Computed values

## RbFeCuAs2 [I-4m2]
r2SCAN results
atomic volume: 23 Å³ per atom

## MgBe2O3 [Pca21]
r2SCAN results
atomic volume: 8 Å³ per atom

## Pb3Cd4Te2I10 [P-3m1]
r2SCAN+rVV10 results
atomic volume: 37 Å³ per atom

## cubic potassium hexahydridosilicate
r2SCAN results
atomic volume: 13 Å³ per atom

## HgCrSiF6 [P4/m]
r2SCAN+U results
atomic volume: 17 Å³ per atom

## Cd2AlPN4 [I-4]
r2SCANh results
atomic volume: 12 Å³ per atom

## Cs2Ta2VO8 [P4bm]
r2SCAN+U results
atomic volume: 16 Å³ per atom

## LaPdGa [Pnma]
r2SCAN results
atomic volume: 22 Å³ per atom

## LiGeI3 [P3m1]
r2SCAN+D4 results
atomic volume: 35 Å³ per atom

## LiScS2 [Pmmn]
r2SCANh results
atomic volume: 18 Å³ per atom

## Ce3Ni7Al13Ge6 [R3m]
r2SCAN results
atomic volume: 17 Å³ per atom

## RbFe2F7 [P4/mmm]
r2SCAN+U results
atomic volume: 15 Å³ per atom